DFT results

Within AFQMC on cohesion (against r²SCAN), SrBa2SeO6 in Fm-3m, No. 225 is found to have an AFQMC correction to the cohesive energy of -0.02 eV per atom.
InV2Nb in Fm-3m, No. 225 (double counting: fixed, bands: r2scan, kelvin: 600) was studied in r²SCAN+DMFT at 600 K with a fixed double counting, paramagnetic, where its calculated paramagnetic-phase band gap from dynamical mean-field theory equals 0.0 eV, its DMFT quasiparticle mass enhancement m*/mb equals 1.39, its DMFT electronic specific heat coefficient per formula unit equals 7.7 mJ/(mol K²), its max. long-lived local moment mz (DMFT, PM phase) equals 0.39 μB and its largest equal-time local moment ⟨m_z²⟩^(1/2) from dynamical mean-field theory (DMFT) equals 1.96 μB.
WGa2N4 in Pna21, No. 33 was studied in r2SCAN, where its formation energy from the elements equals -0.4 eV per atom.
Within r2SCAN, Ba6AuScAl2Ta2O18 in Immm is found to have a magnetic moment per atom of 0.0 Bohr magnetons per atom.
Ti3SrO4 in Ccc2, No. 37 was studied in r²SCAN+U, where its volume per atom equals 13 Å³ per atom.
Within r2SCAN, Cu2NiW in Pm, No. 6 is found to have a mass per unit volume of 12.42 g/cm3, an energy relative to the most stable decomposition products of 53 meV/atom and a density of states at the Fermi energy of 0.44 per eV per atom.
Within rev-vdW-DF2, CdI2-type HfTe2 is found to have a mass per unit volume of 8.03 g/cm3, an energy relative to the most stable decomposition products of -92 meV/atom and a density of states at the Fermi energy of 0.29 per eV per atom.
Within r2SCAN, Ru2SrSi in P21/m, No. 11 is found to have a largest local moment of 0.83 μB, a saturation magnetic polarisation Js of 0.00 T, an abs(P(EF)) of 0.00 % and an energy advantage of parallel spin alignment over the best alternative arrangement of -21 meV per magnetic atom.
La3RuSn in Pnma was studied in r2SCAN, where its volume per atom equals 32 Å³ per atom.
Co2CuSe3 in P21/m, No. 11 was studied in r²SCAN+rVV10, where its largest local moment equals 1.65 μB, its saturation magnetic polarisation Js equals 0.00 T, its abs(P(EF)) equals 0.00 % and its energy advantage of parallel spin alignment over the best alternative arrangement equals -23 meV per magnetic atom.
NbCrO5 in Pbcm, No. 57 was studied in r²SCAN+U+rVV10, where its volume per atom equals 11 Å³ per atom.
Within r²SCAN+rVV10, Bi4Zn3NiSc in Pm, No. 6 is found to have a magnetic moment per atom of 0.0 Bohr magnetons per atom.
RuCrTe3 in Pmn21, No. 31 was studied in r²SCAN+rVV10, where its volume per atom equals 23 Å³ per atom.
Within r2SCAN, AlIrMn2 in P1, No. 1 is found to have a formation energy from the elements of -0.5 eV per atom.
Within r2SCAN, SnGe5Si in C2, No. 5 is found to have a volume per atom of 24 Å³ per atom.
Within r²SCAN+U+rVV10, VZn3O5 in Pmn21, No. 31 is found to have a mass per unit volume of 4.69 g/cm3 and an energy relative to the most stable decomposition products of 81 meV/atom.
Within r²SCAN+rVV10, the (001) surface plane of Ta3OsNi4Te4 in P2/m, No. 10 (no spin) is found to have a surface formation energy of 0.2 J m⁻².
Within r2SCAN, RhCrV4 in P42/mmc, No. 131 is found to have a magnetic moment per atom of 0.1 Bohr magnetons per atom.
Bi2PN in P-1, No. 2 was studied in r²SCAN+rVV10, where its volume per atom equals 25 Å³ per atom.
PmP2O6Br in I4/mmm was studied in r²SCAN+rVV10 (remark: 4f moments left out), where its magnetic moment per atom equals 0.0 Bohr magnetons per atom.
NbPdO4 in P21/c, No. 14 was studied in r2SCAN, where its volume per atom equals 12 Å³ per atom.